Task: estimate the r2SCAN with semicore states result for a Zn atom (bonded to 4 O at 1.84 to 2.46 Å) in low-density amorphous structure of InGaZnO$_4$ at 4.75 grams per cubic centimetre (pristine structure from quench run 3) (remark: such values missed their lab check; a learned potential made the glass; the sign means little, as η is near 1).
Answer: ⁶⁷Zn NMR quadrupolar coupling parameter C_Q -44.4 MHz